r2SCAN+rVV10 predicts that the etch step (*Ge)2(*SiH)Ge(OH) + H2O(g) + H2O(g) → (*Ge)2Ge(OH)2 + *SiH2 + H2O(g) (H2O breaking the Ge-Si dimer bond, with a second H2O as the proton's relay) on 2×1-reconstructed Si0.5Ge0.5(100) surface, one H per dimer atom (cell area 1.22 nm²) (remark: one random arrangement of the alloy) has a length of the Ge–O bond formed in the reaction, in the product geometry of 1.79 Å and a length of the Si–H bond formed in the reaction, in the product geometry of 1.48 Å.